Cr2Pt6B in Fm-3m, (111) surface plane, 4.6 Å thick by PBEsol+DMFT → highest long-lived on-site d-electron moment in the paramagnetic (PM) phase 4.014 Bohr magnetons, max. d-shell μ_inst 4.159 Bohr magnetons
Pd5Ge in C2/m by DFT (PBEsol) → calculated bandgap energy 0.00 eV
BaIr4Ge6 in I-42m, (001) surface plane, 13.4 Å thick by DFT (PBEsol) → calculated bandgap energy 0.00 eV
MnRu2As in Fm-3m, (110) surface plane, 8.4 Å thick by r2SCAN meta-GGA → surface formation energy 1.49 J/m2
NbW3Se4Te4 in P3m1, neutral missing tellurium atom (v_Te) (site 3 of 4), periodic cell with 36 atoms by HSE06 hybrid DFT → density of states N(E) averaged over approximately EF ± 0.4 eV 0.126 states/eV per atom
Ba4RhO6 in I4/mmm, lanthanum substituting for barium (La_Ba) (6-fold site), site fraction 1/12 by DFT (PBEsol) → substitution energy -2.27 eV
La2NiTiO6 in P2_1/c, (010) surface plane, 5.5 Å thick by WC (remark: doubtful: it includes the strain energy of another functional's geometry) → surface formation energy 1.27 J/m2
LaPdCuSn2 in P21/m by DFT (PBEsol) → Debye temperature from elastic constants 225.2 K
MgIn4Ga4 in I4/mmm, (001) surface plane, 9.4 Å thick by DFT-LDA → E_vac − EF 4.15 eV
PtSi2 in Pnnm, (010) surface plane, 12.0 Å thick by TM (remark: doubtful: it includes the strain energy of another functional's geometry) → surface formation energy 1.64 J/m2
RuCo2Ni2Al5 in Amm2, (010) surface plane, 8.0 Å thick by r2SCAN meta-GGA → magnetic moment per atom 0.16 μB per atom
Sr2MgBiP in Cmc21 by DFT-LDA (remark: doubtful: it includes the strain energy of another functional's geometry) → enthalpy of mixing ΔH_mix from the Cmc21 end members Sr2MgBi2 and Sr2MgP2 6.801 meV atom⁻¹
Pt2Cu5 in C2/c by r2SCAN meta-GGA → enthalpy of formation -0.12 eV per atom
Mg3Cd2ZnSe6 in P3m1, bismuth substituting for selenium (Bi_Se) (next to 1 Mg and 3 Zn), site fraction 1/24 by r2SCAN meta-GGA (remark: doubtful: the moment doesn't fit the electron count, so bands are partly filled on this k-mesh) → net spin magnetic moment per cell 0.778 Bohr magnetons, largest single-site spin moment (m_max) 0.223 Bohr magnetons
SrPtAl2Si in I4mm by HSE06 hybrid DFT → calculated bandgap energy 0.00 eV
LaYO2Te in I4mm, (100) surface plane, 8.0 Å thick by r2SCAN meta-GGA → electron affinity χ 1.17 eV
ordered In0.8Ga0.2Te0.6Se0.4 in Cm by vdW-DF-cx → density of states N(E) averaged over approximately EF ± 0.4 eV 0.418 states/eV per atom
Y3Se2 in R-3c by HSE06 hybrid DFT (remark: doubtful: it includes the strain energy of another functional's geometry) → enthalpy of formation -1.50 eV per atom
BaPd2Ge in P6_3/mmc, (11-20) surface plane, 4.4 Å thick by DFT (PBEsol) (remark: doubtful) → E_vac − EF 3.47 eV
Cs2SiH6 in P-3m1, (11-20) surface plane, 11.5 Å thick by PET-MAD-S 1.6 (machine-learned potential) → surface formation energy 0.32 J/m2
Zr2CoGa3, (10-10) film, ~9 Å thick, indexed on the ordered crystal's axes by HSE06 hybrid DFT → density of states N(E) averaged over approximately EF ± 0.2 eV 0.597 states/eV per atom
Mn5Ni in P-62m by r2SCAN meta-GGA → stiffness matrix element C33 551.9 GPa, stiffness matrix element C44 121.1 GPa, ν_VRH 0.337, polycrystalline P-wave velocity 7.095 km/s, S-wave velocity of the polycrystalline material 3.514 km/s, Debye temperature from elastic constants 538.9 K
iron(III) arsenate in Pmn2_1, (100) surface plane, 5.8 Å thick by r2SCAN meta-GGA (remark: not the ground state) → electron affinity χ 6.41 eV
Ba2Au4AgSi3 in C222, arsenic substituting for silicon (As_Si) (5-fold site), site fraction 1/9 by r2SCAN meta-GGA → substitution energy -0.73 eV